Simulation summary

When the (001) surface of rock-salt InN (space group Fm-3m) (4.6 Å film) is calculated with DFT-PBEsol, the surface formation energy is 0.91 J m-2.

We ran MACE-MPA-0 (machine-learned potential) on the (1 0 1) facet of InKTe2 (space group I4/mcm) (5.5 Å film) and found that its surface formation energy is 0.15 J m-2.